First-principles data

| Compound | Functional | Result |
|---|---|---|
| B for Si in plane 1 (site 2, with 1 Ti and 4 Si as neighbours) at a contact of amorphous Ti0.33Si0.67 on Si, sample 3 | HSE06 + SOC | segregation energy from the bulk -0.843 eV; shift of the electron barrier -0.0221 eV |
| C_Ge in the film at the a-Ni₀.₅₀Ge₀.₅₀/Ge interface (sample 2, site 1, neighbors: 2 Ni, 3 Ge) | PET-MAD (a learned potential, unrelaxed) | segregation energy from the bulk 0.754 eV |
| Sb for Ge in plane 1 (site 2, with 1 Ti and 3 Ge as neighbours) at a contact of amorphous Ti0.50(Si,Ge)0.50 on Si0.5Ge0.5, sample 21 | r²SCAN (VASP, relaxed, spin orbit: False) | segregation energy from the bulk -1.04 eV; shift of the electron barrier -0.0203 eV; volume added by the dopant 14.7 Å³ |
| As for Si in plane 1 (site 1, with 3 Ge and 1 Si as neighbours) at a contact of amorphous Ti0.50(Si,Ge)0.50 on Si0.5Ge0.5, sample 15 | PET-MAD (a learned potential, unrelaxed) | segregation energy from the bulk -0.367 eV |
| Sn substituting for Ge in plane 4 (site 5, 1 Ge and 3 Si neighbors) at the a-Ti₀.₅₀(Si,Ge)0.50/Si₀.₅Ge₀.₅ interface, wide sample 3 | r²SCAN (VASP, relaxed, force limit: 0.01, spin orbit: False) | segregation energy from the bulk 0.0374 eV; shift of the electron barrier -0.00721 eV; volume added by the dopant 5.18 Å³ |
| As for Si in plane 2 (site 3, with 4 Si as neighbours) at a contact of amorphous Ti0.33Si0.67 on Si, sample 1 | r²SCAN (VASP, relaxed) | segregation energy from the bulk -0.71 eV; shift of the electron barrier -0.237 eV; volume added by the dopant 3.98 Å³ |
| P-doped a-Ti₀.₅₀Si₀.₅₀/Si contact (sample 17, dopant on Si site 1 in plane 5, with 4 Si neighbors) | HSE06 + SOC | segregation energy from the bulk -0.498 eV; shift of the electron barrier -1.01 eV |
| substitutional aluminum impurity at the amorphous-Ti₀.₅₀Si₀.₅₀-on-Si contact (sample 10, atomic plane 1, Si site 2, first shell of 2 Ti and 2 Si) | r²SCAN (VASP, relaxed, k points: 3) | segregation energy from the bulk -1.16 eV; shift of the electron barrier 0.176 eV; volume added by the dopant 2.08 Å³ |
| amorphous Ti₀.₅₀(Si,Ge)0.50 contact on Si₀.₅Ge₀.₅ (sample 10) with S next to 3 Ti, 1 Ge and 3 Si atoms at void site 3 of the film | PET-MAD (a learned potential, unrelaxed) | segregation energy from the bulk 2.37 eV |
| S for Si in the film (site 1, with 4 Ti and 3 Si as neighbours) at a contact of amorphous Ti0.50Si0.50 on Si, wide sample 8 | PET-MAD (a learned potential, unrelaxed) | segregation energy from the bulk -1.13 eV |
| substitutional Ga dopant on the Si site with 4 Ti and 2 Si neighbours (site 2) in an amorphous Ti₀.₃₃(Si,Ge)0.67 contact layer on Si₀.₅Ge₀.₅ (sample 4) | PET-MAD (a learned potential, unrelaxed) | segregation energy from the bulk 0.103 eV |
| Se_Ge at the a-Ti₀.₅₀(Si,Ge)0.50/Si₀.₅Ge₀.₅ interface (wide sample 3, plane 1, site 7, neighbors: 3 Ti, 2 Ge, 1 Si) | r²SCAN (VASP, unrelaxed) | segregation energy from the bulk -2.11 eV; shift of the electron barrier -0.0797 eV |
| B-doped a-Ni₀.₅₀Si₀.₅₀/Si contact (sample 1, dopant on Si site 2 in plane 2, with 4 Si neighbors) | r²SCAN (VASP, relaxed) | segregation energy from the bulk -0.219 eV; shift of the electron barrier 0.191 eV; volume added by the dopant -8.94 Å³ |
| indium replacing silicon at site 1 (surrounded by 1 Ge and 3 Si) in atomic layer 2 of sample 4 of an amorphous Ti₀.₃₃(Si,Ge)0.67 contact on Si₀.₅Ge₀.₅ | r²SCAN (VASP, relaxed) | segregation energy from the bulk -1.01 eV; shift of the electron barrier 0.229 eV; volume added by the dopant 8.11 Å³ |
| Ga_Si in the film at the a-Ti₀.₅₀Si₀.₅₀/Si interface (sample 6, site 5, neighbors: 6 Ti, 2 Si) | r²SCAN (VASP, relaxed) | segregation energy from the bulk -0.464 eV; shift of the electron barrier 0.0164 eV; volume added by the dopant 0.879 Å³ |
| a-Ti₀.₃₃(Si,Ge)0.67/Si₀.₅Ge₀.₅ contact sample #2 with Si-site Al (plane 1, site #2, neighbors 1 × Ti, 2 × Ge, 2 × Si) | HSE06 + SOC | segregation energy from the bulk -0.537 eV; shift of the electron barrier 0.113 eV |
| B_Si point defect with 4 Ti, 2 Ge and 2 Si neighbours in amorphous Ti₀.₃₃(Si,Ge)0.67 at its contact with the Si₀.₅Ge₀.₅ substrate (site 7 of sample 4) | HSE06 (our DFT code, unrelaxed) | segregation energy from the bulk -0.655 eV; shift of the electron barrier 0.0197 eV |
| In for Si in plane 2 (site 1, with 4 Si as neighbours) at a contact of amorphous Ti0.33Si0.67 on Si, sample 2 | r²SCAN (our DFT code, unrelaxed) | segregation energy from the bulk -0.118 eV; shift of the electron barrier 0.320 eV |
| silicon contacted by amorphous Ti₀.₅₀Si₀.₅₀ (wide sample 4) with the Si atom at site 3 of plane 1 (first neighbours: 3 Ti, 3 Si) replaced by Se | PET-MAD (a learned potential, unrelaxed) | segregation energy from the bulk -1.39 eV |
| Sb-doped a-Co₀.₅₀Si₀.₅₀/Si contact (sample 2, dopant on Si site 1 in plane 3, with 4 Si neighbors) | HSE06 + SOC | segregation energy from the bulk -0.871 eV; shift of the electron barrier -0.737 eV |
| Sb-doped a-Ni₀.₅₀Si₀.₅₀/Si contact (sample 3, dopant on Si site 1 in plane 3, with 4 Si neighbors) | HSE06 + SOC (our DFT code) | segregation energy from the bulk -0.761 eV; shift of the electron barrier -0.930 eV |
| Sn-doped a-Zr₀.₅₀Si₀.₅₀/Si contact (sample 2, dopant on Si site 1 in plane 4, with 4 Si neighbors) | r²SCAN (VASP, relaxed) | segregation energy from the bulk 0.11 eV; shift of the electron barrier -0.0189 eV; volume added by the dopant 7.34 Å³ |
| Al in a void on the film side of the a-Ti₀.₅₀Ge₀.₅₀/Ge interface (sample 4, site 1, neighbors: 3 Ge) | PET-MAD (a learned potential, unrelaxed) | segregation energy from the bulk 1.32 eV |
| substitutional antimony impurity at the amorphous-Ti₀.₃₃Si₀.₆₇-on-Si contact (sample 1, atomic plane 1, Si site 2, first shell of 2 Ti and 4 Si) | PET-MAD (a learned potential, unrelaxed) | segregation energy from the bulk -0.237 eV |